First-principles data

* TaTiMoAl8Ni in P3m1, no. 156: PET-OMat-S (machine-learned potential) enthalpy of formation -0.27 eV per atom